harmonic transition-state theory on rev-vdW-DF2 predicts that the surface reaction Ti(CH3)2Cl2(ads) + H(ads) → Ti(CH3)Cl2(ads) + CH4(ads) on γ-TiAl(110), Al-terminated (remark: this method missed its lab check on barriers) has a log10 of the forward rate constant in s⁻¹ (200 °C, per site at unit coverages) of -2.2, a log10 of the forward rate constant in s⁻¹ (300 °C, per site at unit coverages) of 0.5, a log10 of the forward rate constant in s⁻¹ (400 °C, per site at unit coverages) of 2.4 and a log10 of the backward rate constant in s⁻¹ (300 °C, per site at unit coverages) of -0.1. harmonic transition-state theory on rev-vdW-DF2 gives the reaction CH2CH* → CH2C* + H* on Si-terminated tetragonal MoSi2(112) (remark: this method missed its lab check on barriers; the surface itself rearranges) a log10 of the forward rate constant in s⁻¹ (200 °C) of 2.5, a log10 of the forward rate constant in s⁻¹ (300 °C) of 4.1, a log10 of the forward rate constant in s⁻¹ (400 °C) of 5.2 and a log10 of the backward rate constant in s⁻¹ (300 °C, per site at unit coverages) of 2.5. harmonic transition-state theory on RPBE//rev-vdW-DF2 predicts that dissociation of adsorbed CHCHCHCHCH into adsorbed CHCHCCHCH and an adsorbed H atom on Ni-terminated δ-Ni2Si(100) (axes b < a < c) has a log10 of the forward rate constant in s⁻¹ (200 °C) of 5.5, a log10 of the forward rate constant in s⁻¹ (300 °C) of 6.8, a log10 of the forward rate constant in s⁻¹ (400 °C) of 7.8 and a log10 of the backward rate constant in s⁻¹ (300 °C, per site at unit coverages) of 5.5. harmonic transition-state theory on rev-vdW-DF2 predicts that the reaction Al(CH3)3I* → Al(CH3)2I* + CH3* on Al-terminated Al3Ti(110) (remark: this method missed its lab check on barriers; only an estimate, as no saddle converged) has a log10 of the forward rate constant in s⁻¹ (200 °C) of 9.1, a log10 of the forward rate constant in s⁻¹ (300 °C) of 9.9 and a log10 of the forward rate constant in s⁻¹ (400 °C) of 10.4. harmonic transition-state theory on r²SCAN+rVV10//rev-vdW-DF2 predicts that the reaction acac* + CH3OH* → Hacac* + CH3O* on Ir(211) (Hacac: acetylacetone (enol), acac: acetylacetonate) (remark: the same calculation in rev-vdW-DF2 missed its lab check on barriers) has a log10 of the forward rate constant in s⁻¹ (200 °C, per site at unit coverages) of 6.4, a log10 of the forward rate constant in s⁻¹ (300 °C, per site at unit coverages) of 7.4, a log10 of the forward rate constant in s⁻¹ (400 °C, per site at unit coverages) of 8.1 and a log10 of the backward rate constant in s⁻¹ (300 °C, per site at unit coverages) of 6.7. harmonic transition-state theory on RPBE//rev-vdW-DF2 gives the reaction CH2CO* + O* → CHCO* + OH* on Mo(110) a log10 of the forward rate constant in s⁻¹ (200 °C, per site at unit coverages) of -0.6, a log10 of the forward rate constant in s⁻¹ (300 °C, per site at unit coverages) of 1.8, a log10 of the forward rate constant in s⁻¹ (400 °C, per site at unit coverages) of 3.6 and a log10 of the backward rate constant in s⁻¹ (300 °C, per site at unit coverages) of 5.9. harmonic transition-state theory on optB88-vdW//rev-vdW-DF2 gives the dissociation of adsorbed CH3NHC into adsorbed CH2NHC and H on Ru(10-11) (remark: the same calculation in rev-vdW-DF2 missed its lab check on barriers) a log10 of the forward rate constant in s⁻¹ (200 °C) of 5.0, a log10 of the forward rate constant in s⁻¹ (300 °C) of 6.4, a log10 of the forward rate constant in s⁻¹ (400 °C) of 7.3 and a log10 of the backward rate constant in s⁻¹ (300 °C, per site at unit coverages) of 6.7. harmonic transition-state theory on r²SCAN+rVV10//rev-vdW-DF2 predicts that the decomposition of adsorbed MoO2(NH)Cl to adsorbed MoO2Cl and NH over the Mo/N-terminated (001) surface of β-Mo2N (remark: the same calculation in rev-vdW-DF2 missed its lab check on barriers; the program warned about an electronic state) has a log10 of the forward rate constant in s⁻¹ (200 °C) of 1.1, a log10 of the forward rate constant in s⁻¹ (300 °C) of 3.2 and a log10 of the forward rate constant in s⁻¹ (400 °C) of 4.7. harmonic transition-state theory on RPBE//rev-vdW-DF2 predicts that the surface reaction SiBr3CH3(a) → SiBr2CH3(a) + Br(a) on the Si termination of TiSi(210) (unit cell axes b < c < a) (remark: the reactant is unbound in this method, so this means little) has a log10 of the forward rate constant in s⁻¹ (200 °C) of 9.9, a log10 of the forward rate constant in s⁻¹ (300 °C) of 10.4 and a log10 of the forward rate constant in s⁻¹ (400 °C) of 10.7. harmonic transition-state theory on RPBE//rev-vdW-DF2 predicts that the reaction O2* → 2 O* on Al/Co-terminated CoAl(110) (remark: it probably has a faster way to split) has a log10 of the forward rate constant in s⁻¹ (200 °C) of 12.8, a log10 of the forward rate constant in s⁻¹ (300 °C) of 12.9, a log10 of the forward rate constant in s⁻¹ (400 °C) of 12.9, a log10 of the backward rate constant in s⁻¹ (300 °C, per site at unit coverages) of -20.9 and a log10 of the reaction probability per collision from the gas (300 °C) of 0.0. harmonic transition-state theory on rev-vdW-DF2 gives PH_ads → H_ads + P_ads on IrAl(110), Al/Ir-terminated (remark: this method missed its lab check on barriers; the saddle is mainly another motion than the bond's breaking) a log10 of the forward rate constant in s⁻¹ (200 °C) of 8.1, a log10 of the forward rate constant in s⁻¹ (300 °C) of 9.0, a log10 of the forward rate constant in s⁻¹ (400 °C) of 9.7 and a log10 of the backward rate constant in s⁻¹ (300 °C, per site at unit coverages) of 3.5. harmonic transition-state theory on optB88-vdW//rev-vdW-DF2 predicts that dissociation of adsorbed Al(C2H5)3F into Al(C2H5)3* and F* on Al-terminated RuAl(100) (remark: the same calculation in rev-vdW-DF2 missed its lab check on barriers; only an estimate, as no saddle converged) has a log10 of the forward rate constant in s⁻¹ (200 °C) of 3.7, a log10 of the forward rate constant in s⁻¹ (300 °C) of 4.8, a log10 of the forward rate constant in s⁻¹ (400 °C) of 5.7 and a log10 of the backward rate constant in s⁻¹ (300 °C, per site at unit coverages) of 7.8. harmonic transition-state theory on RPBE//rev-vdW-DF2 gives the reaction Ta(NH2)F2* → Ta(HF)(NH)F* on N-terminated ε-TaN(10-11) a log10 of the forward rate constant in s⁻¹ (200 °C) of -6.4, a log10 of the forward rate constant in s⁻¹ (300 °C) of -2.9, a log10 of the forward rate constant in s⁻¹ (400 °C) of -0.4 and a log10 of the backward rate constant in s⁻¹ (300 °C) of 9.1. harmonic transition-state theory on r²SCAN+rVV10//rev-vdW-DF2 gives the reaction SiBrI2* → SiI2* + Br* on Si-terminated NbSi2(10-12) (remark: the same calculation in rev-vdW-DF2 missed its lab check on barriers) a log10 of the forward rate constant in s⁻¹ (200 °C) of 9.5, a log10 of the forward rate constant in s⁻¹ (300 °C) of 10.0 and a log10 of the forward rate constant in s⁻¹ (400 °C) of 10.4. harmonic transition-state theory on r²SCAN+rVV10//rev-vdW-DF2 predicts that the reaction C6H6* → CHCHCHCHCHCH* on Rh(111) (remark: the same calculation in rev-vdW-DF2 missed its lab check on barriers; the slab's lower magnetic state isn't used) has a log10 of the forward rate constant in s⁻¹ (200 °C) of -1.8, a log10 of the forward rate constant in s⁻¹ (300 °C) of 0.9, a log10 of the forward rate constant in s⁻¹ (400 °C) of 2.8, a log10 of the backward rate constant in s⁻¹ (300 °C) of 7.3 and a log10 of the reaction probability per collision from the gas (300 °C) of 0.0. harmonic transition-state theory on optB88-vdW//rev-vdW-DF2 gives Ti(NH)Cl3(ads) → Ti(NH)Cl2(ads) + Cl(ads) on TiN(100) with mixed N/Ti termination (remark: the same calculation in rev-vdW-DF2 missed its lab check on barriers) a log10 of the forward rate constant in s⁻¹ (200 °C) of 4.2, a log10 of the forward rate constant in s⁻¹ (300 °C) of 5.7, a log10 of the forward rate constant in s⁻¹ (400 °C) of 6.8 and a log10 of the backward rate constant in s⁻¹ (300 °C, per site at unit coverages) of 9.6. harmonic transition-state theory on r²SCAN+rVV10//rev-vdW-DF2 predicts that the elementary step C2H5* + * → CH3* + CH2* on tetragonal WSi2(112) with Si termination (remark: the same calculation in rev-vdW-DF2 missed its lab check on barriers) has a log10 of the forward rate constant in s⁻¹ (200 °C) of -13.9, a log10 of the forward rate constant in s⁻¹ (300 °C) of -9.2 and a log10 of the forward rate constant in s⁻¹ (400 °C) of -5.9. harmonic transition-state theory on optB88-vdW//rev-vdW-DF2 gives Al(N(CH3)2)(Me-amd)* → Al(N(CH3)2)* + Me-amd* on the Al/Ni-terminated NiAl(110) surface (Me-amd: N,N'-dimethylacetamidinate) (remark: the same calculation in rev-vdW-DF2 missed its lab check on barriers; the saddle has no imaginary mode on a rigid slab; DFT didn't follow the whole path) a log10 of the forward rate constant in s⁻¹ (200 °C) of 0.4, a log10 of the forward rate constant in s⁻¹ (300 °C) of 2.4, a log10 of the forward rate constant in s⁻¹ (400 °C) of 3.7 and a log10 of the backward rate constant in s⁻¹ (300 °C, per site at unit coverages) of 10.5. harmonic transition-state theory on RPBE//rev-vdW-DF2 gives dissociation of adsorbed CHCHN into C2H2* and N* on Si-terminated NiSi2(111) (remark: the surface itself rearranges) a log10 of the forward rate constant in s⁻¹ (200 °C) of -7.0, a log10 of the forward rate constant in s⁻¹ (300 °C) of -3.5, a log10 of the forward rate constant in s⁻¹ (400 °C) of -1.1 and a log10 of the backward rate constant in s⁻¹ (300 °C, per site at unit coverages) of 6.5. harmonic transition-state theory on rev-vdW-DF2 predicts that the Al(CH3)2 + ScBr3 → Al(CH3)2Br + ScBr2 reaction with all species adsorbed on Al/Sc-terminated Al3Sc(111) (remark: this method missed its lab check on barriers; the saddle is only one stage's, and another may be higher; a lower path, on which other bonds change too, may exist; DFT didn't follow the whole path) has a log10 of the forward rate constant in s⁻¹ (200 °C, per site at unit coverages) of 0.4, a log10 of the forward rate constant in s⁻¹ (300 °C, per site at unit coverages) of 2.5, a log10 of the forward rate constant in s⁻¹ (400 °C, per site at unit coverages) of 3.9 and a log10 of the backward rate constant in s⁻¹ (300 °C, per site at unit coverages) of 10.3. harmonic transition-state theory on optB88-vdW//rev-vdW-DF2 predicts that H2O(ads) → OH(ads) + H(ads) on RhAl(110) with mixed Al/Rh termination (remark: the same calculation in rev-vdW-DF2 missed its lab check on barriers) has a log10 of the forward rate constant in s⁻¹ (200 °C) of 8.5, a log10 of the forward rate constant in s⁻¹ (300 °C) of 9.2, a log10 of the forward rate constant in s⁻¹ (400 °C) of 9.6, a log10 of the backward rate constant in s⁻¹ (300 °C, per site at unit coverages) of 3.3 and a log10 of the reaction probability per collision from the gas (300 °C) of -1.6. harmonic transition-state theory on rev-vdW-DF2 gives the reaction SiH2* → SiH* + H* on Si-terminated PtSi(011) (axes b < a < c) (remark: this method missed its lab check on barriers) a log10 of the forward rate constant in s⁻¹ (200 °C) of 7.3, a log10 of the forward rate constant in s⁻¹ (300 °C) of 8.3, a log10 of the forward rate constant in s⁻¹ (400 °C) of 9.0 and a log10 of the backward rate constant in s⁻¹ (300 °C, per site at unit coverages) of 5.0. harmonic transition-state theory on rev-vdW-DF2 predicts that the dissociation of adsorbed CH3C(CH2)(CH3)NH2 into adsorbed CH3C(CH)(CH3)NH2 and H on Cu(111) (remark: this method missed its lab check on barriers) has a log10 of the forward rate constant in s⁻¹ (200 °C) of 2.1, a log10 of the forward rate constant in s⁻¹ (300 °C) of 4.0, a log10 of the forward rate constant in s⁻¹ (400 °C) of 5.4 and a log10 of the backward rate constant in s⁻¹ (300 °C, per site at unit coverages) of 8.5. harmonic transition-state theory on r²SCAN+rVV10//rev-vdW-DF2 predicts that the reaction Ni(acac)* → Ni(CH3C(O)CHC(CH2)O)* + H* on Ni/Si-terminated NiSi(111) (acac: acetylacetonate) (remark: the same calculation in rev-vdW-DF2 missed its lab check on barriers; the barrier may be far too high, as the path may not begin at the reactant's lowest pose) has a log10 of the forward rate constant in s⁻¹ (200 °C) of 0.5, a log10 of the forward rate constant in s⁻¹ (300 °C) of 2.7, a log10 of the forward rate constant in s⁻¹ (400 °C) of 4.2 and a log10 of the backward rate constant in s⁻¹ (300 °C, per site at unit coverages) of 0.7.